First-principles data

CrFeGeSi in #129, 1 + 1 superlattice; DFT (PBEsol); density of states within about 0.4 eV of the Fermi level: 0.989 states/eV per atom; spin polarisation near the Fermi level: -46.31 %; largest spin moment on one atom: 0.989 μB; magnetocrystalline anisotropy (positive for an easy axis): 0.005 meV/atom; magnetocrystalline anisotropy per volume (positive for an easy axis): 0.071 MJ/m³; orbital moment of the most magnetic element: 0.018 μB
WRe₄Al intermetallic in #216; rMS-RPBEl; density of states within about 0.4 eV of the Fermi level: 0.807 states/eV per atom
MoW in P4/nmm, 2 + 2 superlattice; OFR2; density of states within about 0.4 eV of the Fermi level: 0.568 states/eV per atom
La₄Zn₂Al intermetallic in #166; TM; density of states within about 0.4 eV of the Fermi level: 1.092 states/eV per atom
vanadium silicide VSi₂ in #139; DFT (PBEsol); density of states within about 0.4 eV of the Fermi level: 0.423 states/eV per atom
tetrataenite (FeNi); HISS; density of states within about 0.4 eV of the Fermi level: 0.477 states/eV per atom; spin polarisation near the Fermi level: -62.00 %; largest spin moment on one atom: 3.316 μB [observed: Fe0.5Ni0.5 (alloy, Fm-3m): ordered moment = 2.54 μB (single crystal, for Fe, 300 K, disordered, neutron scattering)]
A15 PdV₃ in #223; rev-vdW-DF2; density of states within about 0.4 eV of the Fermi level: 1.374 states/eV per atom
barium tantalum niobium oxide Ba₂TaNbO₆ in #123, 1 + 1 superlattice; BEEF-vdW; density of states within about 0.4 eV of the Fermi level: 0.271 states/eV per atom